Computed values

We ran r²SCAN on orthorhombic Ga2GeO4(120) [Ama2, orthorhombic] (terminated by a half layer of O, with O and Ga beneath, from the bulk band edges) and found that its electron affinity χ is 2.99 eV. When farringtonite Mg3P2O8(001) (terminated by a half layer of Mg, with O beneath, from the bulk band edges) is calculated with r²SCAN, the electron affinity χ is 0.98 eV. When orthorhombic Ti3O3N2(100) [Cmcm, orthorhombic] (Ti3O3N2-terminated, with Ti3O3N2 beneath, from the bulk band edges) is calculated with r²SCAN, the electron affinity χ is 4.08 eV. We ran r²SCAN on alpha-GaAgO2(01-15) (terminated by a half layer of Ag, with O beneath, from the bulk band edges) and found that its electron affinity χ is 3.87 eV.